At the r2SCAN+rVV10 level, a neutral Y atom on Al's site in clean AlN(0001)-2×2 with Al adatoms (1.00 nm² cell) (remark: this method missed its lab check; includes a rearrangement of the surface) shows a segregation energy from the fifth atomic layer to an adatom's place (negative if favourable) of -0.50 eV, a segregation energy from the fifth atomic layer to the top atomic layer (a site that bears an adatom) (negative if favourable) of -1.40 eV, a segregation energy from the fifth atomic layer to the top atomic layer (a threefold site) (negative if favourable) of -3.18 eV and an E_seg (layer 5 → layer 3), negative if favourable of -0.04 eV.

At the HSE06-D3(BJ)//r2SCAN+rVV10 level, a neutral Sn atom on In's site in clean InN(0001)-2×2 with In adatoms (1.30 nm² cell) (remark: r2SCAN+rVV10 missed its lab check; the polar slab has an unscreened field) shows a segregation energy from layer 5 to the adatom position, negative if favorable of -0.52 eV, a ΔE_seg, 5th atomic layer → outermost-layer site bearing an adatom (< 0 if favourable) of -0.61 eV and an E_seg (atomic layer 5 → 3, negative if favorable) of -0.34 eV.